crystal  symmetry  case  theory  remark  result  experiment
Nb5N6  P6_3/mcm  -  DFT-PBEsol  -  formation energy -1.28 eV per atom  -
Ca4IrO6  R-3c  -  hybrid DFT (HSE06)  -  computed energy gap 1.31 eV  -
Ge4Se9  Pca2_1  -  hybrid DFT (HSE06)  -  computed minimum direct band gap 2.28 eV; computed band gap including spin-orbit coupling 2.24 eV  -
CaMg3Cd12Te16  I-43m  (100)-oriented surface  DFT (r2SCAN)  -  surface formation energy 0.54 J/m^2  -
Mg3SeS2  P-3m1  -  hybrid DFT (HSE06)  -  computed minimum direct band gap 3.90 eV; computed band gap including spin-orbit coupling 2.81 eV  -
Er4CuS3  Pm-3m  -  DFT (r2SCAN)  -  formation energy -1.71 eV per atom  -
rock salt RbI  Fm-3m  (100)-oriented surface  DFT (r2SCAN)  -  surface formation energy 0.10 J/m^2  -
L12 TiAl3  Pm-3m  -  DFT-PBEsol  -  magnetization M 0.00 μB per atom  -
Ba5Mg4Au4  C2/m  -  DFT (r2SCAN)  -  formation energy -0.53 eV per atom  -
Ca4Al2N  I4_1/amd  neutral V_N center  DFT (r2SCAN)  -  net magnetic moment of the vacancy supercell relative to the pristine supercell 0.00 μ_B  -
Pd3Se4  Fd-3m  compare: mixture  LDA against the same mixture relaxed again  -  LDA decomposition energy (compound minus competing-phase mixture) 21 meV/atom  -
Ta3As  P4_2/nbc  no spin  DFT (r2SCAN)  -  formation energy -0.40 eV per atom  -
Zn2GeS4  I-4  elements: metals  DFT (r2SCAN)  -  minimum swap energy ΔE_swap over pairs of unlike atoms 1.38 eV  -
ZrSnO4  Cmmm  -  DFT (r2SCAN)  without LO-TO splitting  highest-frequency Γ mode without LO–TO splitting 765 cm^-1  -
Bi2Ge2S5  P-3m1  -  r²SCAN+rVV10  -  bulk modulus B_0 42 GPa  -
Nb3Te2  I4/mmm  (001) surface  DFT (LDA)  -  electron work function 4.03 eV  -
4H-Ag  -  (0001)-oriented surface  DFT (r2SCAN)  -  surface formation energy 0.91 J/m^2  Ag (Fm-3m): mean surface energy 1.14 J/m²
CdGaAl3Sb4Se  R3m  -  DFT (r2SCAN)  -  optical dielectric constant calculated with r2SCAN 10.21  -
CaB2  P6/mmm  -  DFT (r2SCAN)  -  calculated density 2.80 g/cm3; cohesive energy (E_coh) 5.03 eV per atom; DOS at E_F 0.294 per eV per atom  -
AgHg2InSe4  I-42m  (101)-oriented surface  r²SCAN+rVV10  perhaps lowered by a distortion  surface formation energy 0.35 J/m^2  -
ordered Ta0.5Nb0.5O2  Cmmm  (111)-oriented surface  DFT (r2SCAN)  -  electron work function 4.08 eV  -
V3SiC  Cmcm  -  DFT (r2SCAN)  -  formation energy -0.63 eV per atom  -
CaFe2O4-type SrY2O4  -  -  hybrid DFT (HSE06)  -  magnetization M 0.00 μB per atom  -
chalcopyrite CuAlS2  -  -  the study of doping limits (r²SCAN, against HSE06's band edges)  -  CBM energy minus n-type Fermi-level pinning energy 1.47 eV; lowest Fermi level attainable by p-type doping, referenced to the VBM -0.28 eV; larger of the n-type and p-type doping limits 1.47 eV  -